Compound  Case  Functional  Remark  net Bader charge of the phosphorus atom under attack [e]  Partial charge on the double bond's oxygen from Bader analysis [e]  Bader effective charge of the F atom originating from the molecule [e]  q_Bader(transferred H) [e]
PSG with a 1:8 P:Si atomic ratio (modeled as Si32P4O74)  reaction P=O + HF → P(F)-OH of one molecule with one P=O bond, at one 1.46 Å bond picked for a low transition state, with the attacked P bonded to 4 O, and the double bond's O to 1 P, with the molecule beside it, before it reacts  r²SCAN+rVV10  the glass is a bond-switching model  3.78  -1.48  -0.81  0.76